Calculated properties

crystal	system	functional	remark	result
breaking of the Si–O bond in the SiO2 model compound Si(OH)2F-OSiH3 by ethanoic acid under aqueous conditions	microsolvated by 3 extra waters, 1 mol/L etchant, associative route	LC-ωPBE-D3(BJ)/SMD//B3LYP-D4	this method missed its lab check	Gibbs free energy of the reactant complex relative to the separated reactants at 25 °C 14.7 kJ/mol; ΔG(INT1, adduct) at 25 °C relative to separated reactants 49.3 kJ/mol; Gibbs free energy of the second intermediate (adduct) relative to the separated reactants at 25 °C 67.9 kJ/mol; G_rel of the 3rd TS (Si-O bond-breaking step, T = 25 °C, zero at isolated reactants) 82.7 kJ/mol; relative free energy of the product complex (PC) at 25 °C, with the sum of the isolated reactants set to zero 48.1 kJ/mol
breaking of the Si-O bond in a cluster model of SiO2, SiF3-OSiF3, by HF with H3O⁺ participation in the aqueous phase	reactants plus 3 explicit H2O, preformed etchant complex conc. 1 M, associative mechanism	ωB97M-V/SMD//B3LYP-D4	this method missed its lab check	Gibbs free energy of the reactant complex relative to the separated reactants at 25 °C 31.9 kJ/mol; ΔG(INT1, adduct) at 25 °C relative to separated reactants 13.5 kJ/mol; Gibbs free energy change ΔG on going from the separated reactants to the second TS (Si–O bond formation) at 25 °C 25.1 kJ/mol; Gibbs free energy of the second intermediate (adduct) relative to the separated reactants at 25 °C 14.8 kJ/mol; Gibbs energy ΔG of transition state 3 (hydrogen transfer step) with respect to infinitely separated reactants at 25 °C 30.0 kJ/mol; ΔG(INT3, adduct) vs. separated reactants at 25 °C 21.5 kJ/mol
aqueous cleavage of the Si-N bond of Si(OH)3-NH2 (a cluster model of silicon nitride) by NH2OH (by its O)	microsolvated by 3 extra waters, 1 mol/L etchant, associative route	LC-ωPBE-D3(BJ)/SMD//B3LYP-D4	this method missed its lab check	Gibbs free energy of the reactant complex relative to the separated reactants at 25 °C 24.1 kJ/mol; first transition-state free energy referenced to the reactants at infinite separation (silicon–oxygen bond formation, 25 °C) 50.9 kJ/mol; ΔG(INT1, adduct) at 25 °C relative to separated reactants 17.8 kJ/mol; Gibbs free energy of the second intermediate (adduct) relative to the separated reactants at 25 °C -1.2 kJ/mol; G_rel of the 3rd TS (Si-N bond-breaking step, T = 25 °C, zero at isolated reactants) 24.9 kJ/mol; relative free energy of the product complex (PC) at 25 °C, with the sum of the isolated reactants set to zero -19.0 kJ/mol
the aqueous oxidation of the Si-Ge bond of SiH2(GeH3)-GeH3 (a cluster model of SiGe) by H2O2 with NH3	3 further explicit waters, etchant at 1 mol/L, its parts already together, multistep oxidation	r2SCAN-D4/SMD//B3LYP-D4	this method missed its lab check	Gibbs free energy of the reactant complex relative to the separated reactants at 25 °C 28.4 kJ/mol; first transition-state free energy referenced to the reactants at infinite separation (silicon–oxygen bond formation, 25 °C) 55.4 kJ/mol; ΔG(separated reactants → intermediate adduct) at 25 °C 42.6 kJ/mol; Gibbs energy of the second transition state relative to the separated reactants (Ge-O forms, Si-Ge breaks, O-O breaks and 2 H transfers, 25 °C) 53.1 kJ/mol; relative free energy of the product complex (PC) at 25 °C, with the sum of the isolated reactants set to zero -388.1 kJ/mol
aqueous cleavage of the B-O bond of [B(OH)3-OSiH3]⁻ (a cluster model of borosilicate glass) by HF with H3O⁺	3 further explicit waters, etchant at 1 mol/L, its parts already together, dissociative path	ωB97M-V/SMD//B3LYP-D4	this method missed its lab check	Gibbs free energy of the reactant complex relative to the separated reactants at 25 °C -34.7 kJ/mol; Gibbs energy of the first transition state relative to the separated reactants (B-O breaks, 25 °C) -8.1 kJ/mol; G_rel of the intermediate (bond cleaved without replacement, T = 25 °C, isolated reactants as zero) -48.8 kJ/mol; free energy of the B–F bond-forming/H-transfer transition state TS2 at 25 °C relative to the reactants at infinite separation -18.6 kJ/mol; relative free energy of the product complex (PC) at 25 °C, with the sum of the isolated reactants set to zero -48.3 kJ/mol
Si-Ge bond breaking by NH2O⁻(aq) in SiGe modeled as a Si(GeH3)(OH)2-GeH3 cluster	microsolvated by 3 extra waters, 1 mol/L etchant, associative route	LC-ωPBE-D3(BJ)/SMD//B3LYP-D4	this method missed its lab check	Gibbs free energy of the reactant complex relative to the separated reactants at 25 °C -23.9 kJ/mol; activation free energy ΔG‡ from the isolated reactants to TS1 at 25 °C (H transfer with formation of the Si-O bond) 15.4 kJ/mol; ΔG(INT1, adduct) at 25 °C relative to separated reactants -2.8 kJ/mol; G_rel(TS2) at 25 °C (Si–Ge bond rupture, isolated reactants = 0) 11.5 kJ/mol; free energy of intermediate 2, with the bond cleaved and a new group on the centre, relative to the isolated reactants at 25 °C -15.9 kJ/mol; Gibbs energy ΔG of transition state 3 (hydrogen transfer step) with respect to infinitely separated reactants at 25 °C -9.9 kJ/mol
the aqueous cleavage of the Ge-Cl bond of Ge(OH)3-Cl by HF	3 further explicit waters, etchant at 1 mol/L, associative path	DLPNO-CCSD(T)/CBS//B3LYP-D4 plus ωB97M-V/SMD solvation	this method missed its lab check	Gibbs free energy of the reactant complex relative to the separated reactants at 25 °C 22.1 kJ/mol; activation free energy ΔG‡ from the isolated reactants to TS1 at 25 °C (H transfer with formation of the Ge-F bond) 45.8 kJ/mol; ΔG(INT1, adduct) at 25 °C relative to separated reactants 23.7 kJ/mol; ΔG(separated reactants → TS2) at 25 °C (H transfer) 30.2 kJ/mol; Gibbs free energy of the second intermediate (adduct) relative to the separated reactants at 25 °C 19.6 kJ/mol; relative free energy of the product complex (PC) at 25 °C, with the sum of the isolated reactants set to zero 21.9 kJ/mol
aqueous oxidation of the Si-Si bond of SiH(OH)-SiH2 in the ring SiH(OH)(SiH2)4 (a cluster model of amorphous silicon) by peracetic acid	1 M etchant, +3 explicit H2O, multi-step oxidation	PBE0-D3(BJ)/SMD//B3LYP-D4	this method missed its lab check	Gibbs free energy of the reactant complex relative to the separated reactants at 25 °C 18.1 kJ/mol; first transition-state free energy referenced to the reactants at infinite separation (silicon–oxygen bond formation, 25 °C) 75.9 kJ/mol; ΔG(separated reactants → intermediate adduct) at 25 °C 61.6 kJ/mol; ΔG‡ of TS2 measured from the separated reactants at 25 °C (Si–O formation with Si–Si and O–O scission) 69.1 kJ/mol; relative free energy of the product complex (PC) at 25 °C, with the sum of the isolated reactants set to zero -489.3 kJ/mol
hydrolysis of the Ge–H bond in the germanium cluster model GeH(GeH3)2–H in aqueous solution	adduct-free direct route in pure H₂O, 4 explicit waters in addition to the reactants	PBE0-D3(BJ)/SMD//B3LYP-D4	this method missed its lab check	Gibbs free energy of the reactant complex relative to the separated reactants at 25 °C 20.7 kJ/mol; free energy barrier measured from the isolated reactants at 25 °C for forming Ge–O and breaking Ge–H with 5 H transfers 178.1 kJ/mol; relative free energy of the product complex (PC) at 25 °C, with the sum of the isolated reactants set to zero 28.5 kJ/mol
aqueous-phase HF attack cleaving the Zr–N linkage of the Zr(OH)3-NH2 cluster representing an oxidized zirconium nitride surface	plus 3 explicit H2O, etchant conc. 1 M, route beginning with attachment of the incoming group to the metal	DLPNO-CCSD(T)/CBS//B3LYP-D4 plus ωB97M-V/SMD solvation	this method missed its lab check; includes the metal's uptake of water; the metal may hold too few waters	Gibbs free energy of the reactant complex relative to the separated reactants at 25 °C -87.8 kJ/mol; first transition-state free energy referenced to the reactants at infinite separation (zirconium–fluorine bond formation, 25 °C) -48.2 kJ/mol; free energy at 25 °C of the intermediate with the bond unbroken and a new non-aqua ligand on the metal centre, relative to the isolated reactants -127.3 kJ/mol; G_rel(TS2) at 25 °C (Zr–N bond rupture, isolated reactants = 0) -75.1 kJ/mol; relative free energy of the product complex (PC) at 25 °C, with the sum of the isolated reactants set to zero -114.1 kJ/mol
aqueous cleavage of the Hf-N bond of Hf(NH2)3-NHHf(NH2)3 (a cluster model of a nitrogen-rich nitride of Hf) by H2O2 (keeping its O-O bond)	plus 3 explicit H2O, etchant conc. 1 M, route beginning with attachment of the incoming group to the metal	PBE0-D3(BJ)/SMD//B3LYP-D4	this method missed its lab check; includes the metal's uptake of water; the metal may hold too few waters; forms with a further bridge, which can be much lower, were left out	Gibbs free energy of the reactant complex relative to the separated reactants at 25 °C -321.3 kJ/mol; first transition-state free energy referenced to the reactants at infinite separation (hafnium–oxygen bond formation, 25 °C) -307.2 kJ/mol; Gibbs free energy of the first intermediate (bond intact, new non-water ligand on the metal) relative to the separated reactants at 25 °C -383.7 kJ/mol; Gibbs free energy change ΔG on going from the separated reactants to the second TS (Hf–O bond formation) at 25 °C -358.3 kJ/mol; ΔG of the second intermediate vs. separated reactants (bond intact, new ligand other than H2O on the metal, 25 °C) -459.4 kJ/mol; relative free energy of the product complex (PC) at 25 °C, with the sum of the isolated reactants set to zero -424.8 kJ/mol
Si–H bond scission in Si(OH)F2-H by F⁻(aq)	microsolvated by 3 extra waters, 1 mol/L etchant, associative route	r2SCAN-D4/SMD//B3LYP-D4	this method missed its lab check	Gibbs free energy of the reactant complex relative to the separated reactants at 25 °C 6.7 kJ/mol; ΔG(separated reactants → intermediate adduct) at 25 °C -15.6 kJ/mol; Gibbs energy of the second transition state relative to the separated reactants (Si-O forms, Si-H breaks and 3 H transfers, 25 °C) 63.0 kJ/mol; relative free energy of the product complex (PC) at 25 °C, with the sum of the isolated reactants set to zero -106.3 kJ/mol